First-principles data

When MoBr₄ on Al-precovered Mo(110) (14.3 Al/nm²) (slab cell with a surface area of 1.12 nm²) is calculated with rev-vdW-DF2 (remark: it may split as it lands), the shortest bond from adsorbate Mo to surface Al is 2.60 Å, the shortest bond from adsorbate Br to surface Al is 2.54 Å and the longest Mo-Br bond length within the adsorbate is 2.65 Å.